SiBr2Cl in C2/m, at 2 GPa / HSE06+D3 / calculated E_g^dir 5.527 eV
InAl3P4 in I-42m / PBEsol / enthalpy of formation -0.48 eV atom⁻¹
Ca2CuSnN in P4/mmm / MACE-MPA-0 (machine-learned potential) / volume per atom 20.5 Å³/atom
LaPt2AgSi2 in P-3m1 / MACE-MPA-0 (machine-learned potential) / lowest optical-branch frequency at the BZ center (negative for an imaginary mode) 70.63 cm⁻¹
ZrNb2ReS8 in P3m1, +0.8% biaxial strain in the (0001) plane / LDA / density of states within about 0.4 eV of the Fermi energy 0.618 states/eV per atom / largest local magnetic moment (spin contribution) 0.000 Bohr magnetons
cubic Cs2NaAlF6 / HSE06 / lattice parameter a 8.670 Å / theoretical density 4.380 g cm⁻³ / avg. NN distance r_NN 2.152 Å / distance from aluminum to the closest atom in its first coordination shell 1.837 Å / longest center-to-vertex distance in the Al coordination polyhedron 1.837 Å; vs expt.: a = 8.628 Å (cubic elpasolite, high-pressure form)
CaMo2O5 in P21/m, (100) biaxial strain, ε = -1.5% / PET-MAD-S 1.6 (machine-learned potential) / elastic strain energy 4.763 meV per atom / mean biaxial stress (tension positive) -3.904 GPa
Ca2NiPd in Fm-3m / LDA / enthalpy of formation -0.29 eV atom⁻¹
Na2HgSiS4 in I-42m, uniaxially strained by -1.5% along [110] / r2SCAN / elastic strain energy 1.070 meV per atom / uniaxial stress σ (positive in tension) -0.952 GPa
TaVCN in P-3m1 / LDA / calculated energy band gap 0.00 eV
SrAg2Zn2 in I4/mmm / r2SCAN / enthalpy of formation -0.21 eV atom⁻¹
Hf3Ti2In in Cmmm, at 6 GPa / r2SCAN+D3(BJ) / density of states within about 0.2 eV of the Fermi energy 1.103 states/eV per atom
LaZr3N4 in Pm-3m / PET-OMAD-S (machine-learned potential) / volume per atom 13.3 Å³/atom
FrLi3S2 in P-3m1, (10-10) biaxial strain, ε = -1% / r2SCAN (remark: without LO-TO splitting) / top zone-centre optical mode 668 cm⁻¹
Mg4CuGa in I422, -1.5% biaxial strain in the (100) plane / r2SCAN+SOC (remark: doubtful) / elastic strain energy 1.640 meV per atom
YScPdPt in Amm2 / r2SCAN+SOC / enthalpy of formation -1.10 eV atom⁻¹
In2GaAlP3Sb in Cm, +2% biaxial strain in the (001) plane / optB88-vdW / volume per atom 26.4 Å³/atom
TiNbCo4Al2 in Pmm2 / r2SCAN (remark: doubtful: the average over energy may be far from the value at the Fermi level itself, and can even change the other way) / density of states within about 0.2 eV of the Fermi energy 0.869 states/eV per atom
InGaAl2Sb4 in Amm2 / PET-OMAD-S (machine-learned potential) / enthalpy of formation -0.10 eV atom⁻¹
CuBrCl in P2/m / HSE06+D3(BJ) / largest local magnetic moment (spin contribution) 0.646 Bohr magnetons
LuInV2O8 in I-4m2 / PBEsol / lowest optical-branch frequency at the BZ center (negative for an imaginary mode) 60.94 cm⁻¹
Rb2CaMgBi2 in P-4m2 / r2SCAN (remark: doubtful) / average high-frequency dielectric constant 7.103 / directionally averaged long-wavelength refractive index 2.665
KHg2AlS4 in I222, at 1 GPa / RS-DDH / calculated E_g^dir 3.162 eV
YPt2Al in P63/mmc / PBEsol / bulk modulus K 142 GPa